Si2N2O (space group Cmc21), Al on Si's site next to a vacancy of N, charge 0 by r2SCAN (remark: such values missed their lab check) -> defect-induced change in the 1s binding energy of one oxygen atom 2.0 Å from the center of the defect (initial-state model, relative to the perfect crystal) -0.53 eV, ΔEB(N 1s) relative to the perfect crystal (initial state, mean of 2 atoms 2.2 Å from the defect centre) -0.49 eV, defect-induced change in the 2p binding energy of one silicon atom 2.2 Å from the center of the defect (initial-state model, relative to the perfect crystal) 0.46 eV, defect-induced change in the 2p binding energy of one silicon atom 2.4 Å from the center of the defect (initial-state model, relative to the perfect crystal) 0.52 eV, defect-induced change in the 1s binding energy of one nitrogen atom 2.8 Å from the center of the defect (initial-state model, relative to the perfect crystal) 0.24 eV, ΔEB(Si 2p) relative to the perfect crystal (initial state, mean of 2 atoms 3.0 Å from the defect centre) -0.21 eV
α-quartz SiO2 (space group P3221), C on Si's site next to F on O's site, charge -1 by r2SCAN (remark: such values missed their lab check) -> defect-induced change in the 1s binding energy of one oxygen atom 3.1 Å from the center of the defect (initial-state model, relative to the perfect crystal) -0.89 eV, defect-induced change in the 1s binding energy of one oxygen atom 3.4 Å from the center of the defect (initial-state model, relative to the perfect crystal) -0.66 eV, defect-induced change in the 1s binding energy of one oxygen atom 3.5 Å from the center of the defect (initial-state model, relative to the perfect crystal) -0.88 eV, defect-induced change in the 1s binding energy of one oxygen atom 3.7 Å from the center of the defect (initial-state model, relative to the perfect crystal) -0.74 eV, defect-induced change in the 1s binding energy of one oxygen atom 3.8 Å from the center of the defect (initial-state model, relative to the perfect crystal) -0.93 eV
wurtzite ZnO (space group P63mc), Bi on Zn's site, charge +1 by r2SCAN (remark: such values missed their lab check) -> ΔEB(O 1s) relative to the perfect crystal (initial state, mean of 4 atoms 2.2 Å from the defect centre) 0.75 eV, defect-induced change in the 1s binding energy of one oxygen atom 3.1 Å from the center of the defect (initial-state model, relative to the perfect crystal) 0.61 eV
monoclinic ZrO2 (space group P21/c), Rh on Zr's site, charge -1 by r2SCAN (remark: such values missed their lab check) -> defect-induced change in the 1s binding energy of one oxygen atom 2.9 Å from the center of the defect (initial-state model, relative to the perfect crystal) -0.81 eV, defect-induced change in the 1s binding energy of one oxygen atom 3.4 Å from the center of the defect (initial-state model, relative to the perfect crystal) -0.14 eV, defect-induced change in the 1s binding energy of one oxygen atom 3.7 Å from the center of the defect (initial-state model, relative to the perfect crystal) -0.13 eV, defect-induced change in the 1s binding energy of one oxygen atom 5.3 Å from the center of the defect (initial-state model, relative to the perfect crystal) -0.25 eV
rutile O2Ti, vacancy–H complex (V(Ti)–H(i)), charge state -3 by r2SCAN (remark: such values missed their lab check) -> defect-induced change in the 1s binding energy of one oxygen atom 3.3 Å from the center of the defect (initial-state model, relative to the perfect crystal) -0.03 eV, defect-induced change in the 1s binding energy of one oxygen atom 3.4 Å from the center of the defect (initial-state model, relative to the perfect crystal) -0.02 eV
β-Ga2O3 (space group C2/m), Al dopant on a Ga site (Al(Ga)), Ga site (6 × O, 1.94–2.07 Å), q = 0 by r2SCAN (remark: such values missed their lab check) -> ΔEB(O 1s) relative to the perfect crystal (initial state, mean of 4 atoms 1.9 Å from the defect centre) -0.15 eV, ΔEB(O 1s) relative to the perfect crystal (initial state, mean of 2 atoms 2.0 Å from the defect centre) -0.09 eV, defect-induced change in the 1s binding energy of one oxygen atom 3.4 Å from the center of the defect (initial-state model, relative to the perfect crystal) -0.07 eV, defect-induced change in the 1s binding energy of one oxygen atom 3.5 Å from the center of the defect (initial-state model, relative to the perfect crystal) -0.04 eV
monoclinic HfO2 (space group P21/c), Cd on Hf's site, charge -2 by r2SCAN (remark: such values missed their lab check) -> defect-induced change in the 1s binding energy of one oxygen atom 3.6 Å from the center of the defect (initial-state model, relative to the perfect crystal) -0.42 eV
GaInO4Zn (space group P2/m), Si dopant on a Ga site (Si(Ga)), Ga/Zn row ordering, q = +1 by r2SCAN (remark: such values missed their lab check) -> defect-induced change in the 1s binding energy of one oxygen atom 1.6 Å from the center of the defect (initial-state model, relative to the perfect crystal) 0.48 eV, ΔEB(O 1s) relative to the perfect crystal (initial state, mean of 3 atoms 1.7 Å from the defect centre) 0.71 eV, defect-induced change in the 1s binding energy of one oxygen atom 2.6 Å from the center of the defect (initial-state model, relative to the perfect crystal) -0.13 eV, defect-induced change in the 1s binding energy of one oxygen atom 4.0 Å from the center of the defect (initial-state model, relative to the perfect crystal) 0.50 eV
ordered Hf0.5Zr0.5O2 (space group Pc), H–H complex (H(i)–H(i)), ferroelectric orthorhombic phase with alternating (001) planes of Hf and Zr, q = 0 by r2SCAN (remark: such values missed their lab check) -> defect-induced change in the 1s binding energy of one oxygen atom 2.0 Å from the center of the defect (initial-state model, relative to the perfect crystal) 0.00 eV, defect-induced change in the 1s binding energy of one oxygen atom 2.1 Å from the center of the defect (initial-state model, relative to the perfect crystal) -0.01 eV, oxygen 1s initial-state chemical shift in binding energy, referenced to the perfect lattice and averaged over the 2 atoms in the lower-valued of 2 distinct sets lying 2.3 Å from the centre of the defect -0.12 eV, initial-state O 1s core-level binding energy shift relative to the pristine crystal for an atom 2.3 Å from the defect center (higher value of 2 inequivalent site types at that distance) 0.01 eV, ΔEB(O 1s) relative to the perfect crystal (initial state, mean of 2 atoms 2.6 Å from the defect centre) 0.10 eV, defect-induced change in the 1s binding energy of one oxygen atom 2.7 Å from the center of the defect (initial-state model, relative to the perfect crystal) 0.11 eV
corundum (Al2O3), Hf dopant on an Al site (Hf(Al)), charge state +1 by r2SCAN (remark: such values missed their lab check) -> ΔEB(O 1s) relative to the perfect crystal (initial state, mean of 3 atoms 2.0 Å from the defect centre) 0.90 eV, ΔEB(O 1s) relative to the perfect crystal (initial state, mean of 3 atoms 2.1 Å from the defect centre) 0.71 eV, ΔEB(O 1s) relative to the perfect crystal (initial state, mean of 3 atoms 3.2 Å from the defect centre) 0.47 eV
HfSiO4 (space group I41/amd), Sn on Hf's site, charge -2 by r2SCAN (remark: such values missed their lab check) -> ΔEB(O 1s) relative to the perfect crystal (initial state, mean of 4 atoms 2.3 Å from the defect centre) -1.25 eV, ΔEB(O 1s) relative to the perfect crystal (initial state, mean of 4 atoms 2.5 Å from the defect centre) -1.09 eV
cubic Y2O3 (space group Ia-3), vacancy of Y, charge -3, on the Y site with 6 O at 2.28 Å by r2SCAN (remark: such values missed their lab check) -> ΔEB(O 1s) relative to the perfect crystal (initial state, mean of 6 atoms 2.6 Å from the defect centre) -1.46 eV